First-principles data

When orthorhombic copper(II) selenide is calculated with r2SCAN+D3(BJ), the E_f is -0.16 eV per atom. When it is measured, the formation enthalpy is -36.8 kJ/mol (β, 298 K).

When MoSnTe₄ (space group P2₁/m, no. 11) is calculated with DFT (LDA) (remark: doubtful: it includes the strain energy of another functional's geometry), the E_f is -0.08 eV per atom.

We ran SevenNet-0 (machine-learned potential) on Cu₂WTi (space group P4mm, no. 99) (remark: doubtful: it relaxed to a cell whose proportions differ from the given one's by over 8%) and found that its E_f is -0.06 eV per atom.

When MgSb2 (space group I4/mmm) is calculated with DFT (PBEsol), the E_f is -0.05 eV per atom.